Formula & Symmetry & System & Functional & ⁶⁹Ga nuclear quadrupole coupling eQV_zz/h [MHz] & ∫(ρ↑ − ρ↓) dV over the atom's Voronoi cell [electrons] \\
\hline
wurtzite GaN & P63mc & vacancy of Ga, charge 0, spin 3/2, about C3v symmetry, nucleus: Ga with 4 N at 1.95 to 1.96 Å, 3.56 Å from the atom with the most spin, mean of 3 alike & PBEsol on HSE06 geometries & 2.05 & -0.001 \\